Crystal & Case & Theory & Remark & Result \\
\hline
dissociation of adsorbed NH into adsorbed H and N on Si-terminated Mo3Si(110) & - & harmonic transition-state theory on r2SCAN+rVV10//rev-vdW-DF2 & the same calculation in rev-vdW-DF2 missed its lab check on barriers & log10(kf/s⁻¹) at 200 °C -1.2; log10(kf/s⁻¹) at 300 °C 1.4; log10(kf/s⁻¹) at 400 °C 3.2; 300 °C reverse rate constant per site at unit coverages, log10(k/s⁻¹) 7.6 \\
Ru(PF2)(PF3)2* dissociation into Ru(PF3)2* and PF2* on Ru(0001) & - & RPBE//rev-vdW-DF2 & - & Ea from the adsorbed reactant 0.79 eV \\
Si(111) terminated with one H per outermost Si atom & etch step (*Si)GeH2F → *SiH + GeHF(g) (GeHF leaving), A = 1.15 nm² per surface cell & ωB97M-V//r2SCAN+rVV10 with a CCSD(T) cluster correction & r2SCAN+rVV10 missed its lab check on desorption; other bonds change too & reaction energy including product desorption 1.50 eV \\
a-InGaZnO (In:Ga:Zn = 1:3:6) & O atom (bonded to 1 Ga and 3 Zn; 3.39 Å from the defect) at interstitial H (charge +1; as a hydroxyl; nearest metals Zn at 2.2 Å, Zn at 2.4 Å, Zn at 2.4 Å, Ga at 2.6 Å and Zn at 2.8 Å) & HSE06 on r2SCAN geometries & such values missed their lab check; a learned potential made the glass; includes a lasting rearrangement of the glass & NQCC C_Q for ¹⁷O -3.23 MHz \\